Computed values

monoclinic ordered Sn$_{0.4}$Si$_{0.1}$Ge$_{0.5}$ [Cm, monoclinic] / r²SCAN / lattice parameter a: 14.08 Å / b: 4.239 Å / unit-cell parameter c: 10.44 Å
hexagonal Sr$_{4}$OCl$_{6}$ (strontium oxychloride) [P6$_{3}$mc, hexagonal] / HSE06 / lattice parameter a: 9.510 Å / unit-cell parameter c: 7.262 Å; vs experimental value: a = 9.44, c = 7.18 Å (hexagonal, X-ray diffraction)
BaCaZnP2 [Cmc21] / r²SCAN / lattice parameter a: 4.218 Å / b: 16.87 Å / unit-cell parameter c: 6.990 Å
hexagonal BiRbSn [P6$_{3}$mc, hexagonal], Ca-for-Rb substitution, 1 in 8 / r²SCAN / lattice parameter a: 4.596 Å / unit-cell parameter c: 13.20 Å / ⟨d$_{NN}$⟩ (dopant site, 7-fold coordination): 3.562 Å / volume change per atom: -2.381 %
hexagonal Cu$_{3}$In [P6$_{3}$/mmc, hexagonal] / r²SCAN / lattice parameter a: 5.449 Å / unit-cell parameter c: 4.317 Å / D$_{calc}$: 9.139 g/cm³ / mean nearest-neighbour (NN) spacing: 2.598 Å / shortest interatomic contact: 2.556 Å
orthorhombic ClH$_{2}$LiO [Pmma, orthorhombic], S-for-Cl substitution, 1 in 8 / HSE06 / lattice parameter a: 5.852 Å / b: 3.905 Å / unit-cell parameter c: 5.020 Å / ⟨d$_{NN}$⟩ (dopant site, 2-fold coordination): 2.167 Å / volume change per atom: 0.707 %
Ti3RuPd4 [P4/mmm], Au substituting for Pd (next to 8 Pd, 1 Ru and 5 Ti), 1 in 16 / r²SCAN / lattice parameter a: 3.191 Å / unit-cell parameter c: 11.86 Å / ⟨d$_{NN}$⟩ (dopant site, 14-fold coordination): 2.904 Å / volume change per atom: 0.477 %
Ca2Ga2O5 [Ima2], Se substituting for O (6-fold site), 1 in 20 / HSE06 (remark: doubtful: two programs disagree under PBEsol) / lattice parameter a: 14.45 Å / b: 6.105 Å / ⟨d$_{NN}$⟩ (dopant site, 2-fold coordination): 2.516 Å / volume change per atom: 10.22 %
trigonal ordered Hf$_{0.5}$Ti$_{1.5}$CAs [P3m1, trigonal], W-for-Ti substitution (site 1 of 3), 1 in 12 / r²SCAN / lattice parameter a: 3.279 Å / unit-cell parameter c: 11.93 Å / ⟨d$_{NN}$⟩ (dopant site, 3-fold coordination): 2.165 Å / volume change per atom: -0.318 %
cubic Ir$_{2}$Tm [Fd$\bar{3}$m, cubic], Ca-for-Tm substitution, 1 in 8 / PBEsol / lattice parameter a: 7.462 Å / ⟨d$_{NN}$⟩ (dopant site, 16-fold coordination): 3.141 Å / volume change per atom: 0.168 %
monoclinic K$_{3}$Nb$_{2}$O$_{9}$Ta [Pm, monoclinic] / r²SCAN / lattice parameter a: 4.027 Å / b: 3.976 Å / unit-cell parameter c: 12.08 Å
AgInTe2 [I-42d] / r²SCAN / lattice parameter a: 6.519 Å / unit-cell parameter c: 12.84 Å; vs experimental value: a = 6.42, c = 12.59 Å (chalcopyrite, 298 K)
tetragonal K$_{2}$NaO$_{4}$Sb [I$\bar{4}$, tetragonal] / r²SCAN / lattice parameter a: 6.173 Å / unit-cell parameter c: 7.609 Å
rhombohedral Ga$_{2}$In$_{2}$N$_{7}$Sc$_{3}$ [R3m, rhombohedral], As-for-N substitution (site 6 of 7), 3.57% As / r²SCAN / lattice parameter a: 3.208 Å / unit-cell parameter c: 54.18 Å / ⟨d$_{NN}$⟩ (dopant site, 6-fold coordination): 2.469 Å / volume change per atom: 2.997 %
monoclinic ordered Rb$_{0.5}$K$_{0.5}$PbSb [Cm, monoclinic] / PBEsol / lattice parameter a: 7.851 Å / b: 4.554 Å / unit-cell parameter c: 12.88 Å / D$_{calc}$: 5.644 g/cm³ / mean nearest-neighbour (NN) spacing: 3.163 Å / mean interatomic distance between potassium and its 7 nearest neighbouring atoms: 3.634 Å
rhombohedral ordered Cd$_{0.5}$Zn$_{0.5}$Se$_{0.75}$Te$_{0.25}$ [R3m, rhombohedral] / HSE06 / lattice parameter a: 4.266 Å / unit-cell parameter c: 41.91 Å / D$_{calc}$: 5.430 g/cm³ / mean nearest-neighbour (NN) spacing: 2.576 Å / shortest interatomic contact: 2.461 Å
chalcopyrite BCuS$_{2}$, Sb-for-B substitution, 1 in 8 / r²SCAN / lattice parameter a: 5.043 Å / unit-cell parameter c: 9.503 Å / ⟨d$_{NN}$⟩ (dopant site, 4-fold coordination): 2.541 Å / volume change per atom: 7.421 %
monoclinic SnTe$_{4}$Y$_{4}$ [C2/m, monoclinic], Cd-for-Y substitution (next to 1 Sn and 5 Te), 8.33% Cd / r²SCAN / lattice parameter a: 14.75 Å / b: 4.334 Å / unit-cell parameter c: 10.85 Å / ⟨d$_{NN}$⟩ (dopant site, 6-fold coordination): 3.229 Å / volume change per atom: 0.014 %
orthorhombic Ba$_{2}$CuO$_{3}$ [Immm, orthorhombic], Mo-for-Cu substitution, 1 in 5 / r²SCAN / lattice parameter a: 3.791 Å / b: 4.340 Å / unit-cell parameter c: 12.97 Å / ⟨d$_{NN}$⟩ (dopant site, 4-fold coordination): 1.873 Å / volume change per atom: 4.482 %
rhombohedral Cd$_{2}$S$_{2}$SeZn [R3, rhombohedral] / r²SCAN / lattice parameter a: 7.074 Å / unit-cell parameter c: 20.23 Å
Sc3AuGa2 [P4/mmm] / r²SCAN / lattice parameter a: 3.378 Å / unit-cell parameter c: 9.986 Å / D$_{calc}$: 6.868 g/cm³ / mean nearest-neighbour (NN) spacing: 2.907 Å / shortest interatomic contact: 2.899 Å
tetragonal ordered Zr$_{2}$Ga$_{0.5}$Al$_{0.5}$ [P4/mcc, tetragonal], Sn-for-Ga substitution, 1 in 4 / r²SCAN / lattice parameter a: 6.785 Å / unit-cell parameter c: 5.476 Å / ⟨d$_{NN}$⟩ (dopant site, 10-fold coordination): 2.925 Å / volume change per atom: 1.561 %
triclinic CuLi$_{5}$O$_{4}$ [P$\bar{1}$, triclinic] / HSE06 / lattice parameter a: 3.417 Å / b: 4.843 Å / unit-cell parameter c: 5.504 Å / D$_{calc}$: 3.058 g/cm³ / mean nearest-neighbour (NN) spacing: 1.884 Å / shortest interatomic contact: 1.840 Å
trigonal HfN$_{6}$Ti$_{4}$Zr [P3m1, trigonal], C-for-N substitution (site 2 of 6), 1 in 24 / r²SCAN / lattice parameter a: 3.084 Å / unit-cell parameter c: 15.04 Å / ⟨d$_{NN}$⟩ (dopant site, 6-fold coordination): 2.173 Å / volume change per atom: 0.309 %
monoclinic ordered Ba$_{0.25}$Sr$_{0.75}$ZrO$_{3}$ [Pm, monoclinic], Sn-for-Zr substitution (site 1 of 2), 1 in 8 / r²SCAN / lattice parameter a: 5.835 Å / b: 8.245 Å / unit-cell parameter c: 5.849 Å / ⟨d$_{NN}$⟩ (dopant site, 6-fold coordination): 2.075 Å / volume change per atom: -0.546 %
tetragonal Ni$_{3}$Sc$_{2}$Y [P4/mmm, tetragonal] / r²SCAN / lattice parameter a: 3.216 Å / unit-cell parameter c: 9.692 Å / D$_{calc}$: 5.879 g/cm³ / mean nearest-neighbour (NN) spacing: 2.742 Å / shortest interatomic contact: 2.691 Å
cubic IrPd$_{7}$ [Fm$\bar{3}$m, cubic] / r²SCAN / lattice parameter a: 7.787 Å
trigonal ordered Mg$_{0.125}$Cd$_{0.875}$O [P3m1, trigonal], Zn-for-Cd substitution (site 2 of 3), 1 in 21 / r²SCAN / lattice parameter a: 7.141 Å / unit-cell parameter c: 5.611 Å / ⟨d$_{NN}$⟩ (dopant site, 4-fold coordination): 1.999 Å / volume change per atom: -1.265 %
rhombohedral Co$_{3}$IrSc$_{2}$ [R$\bar{3}$m, rhombohedral] / r²SCAN / lattice parameter a: 4.830 Å / unit-cell parameter c: 12.37 Å
rhombohedral Br$_{6}$K$_{3}$La [R$\bar{3}$, rhombohedral] / HSE06 / lattice parameter a: 8.342 Å / unit-cell parameter c: 20.79 Å / D$_{calc}$: 2.924 g/cm³ / mean nearest-neighbour (NN) spacing: 3.055 Å / shortest interatomic contact: 2.947 Å
rhombohedral Ta$_{2}$W$_{5}$ [R$\bar{3}$m, rhombohedral], Hf-for-W substitution (next to 4 Ta and 4 W), 1 in 20 / r²SCAN / lattice parameter a: 4.533 Å / unit-cell parameter c: 19.52 Å / ⟨d$_{NN}$⟩ (dopant site, 8-fold coordination): 2.817 Å / volume change per atom: 0.934 %
rhombohedral La$_{2}$Ni$_{9}$Sr [R$\bar{3}$m, rhombohedral] / PBEsol / lattice parameter a: 5.005 Å / unit-cell parameter c: 24.38 Å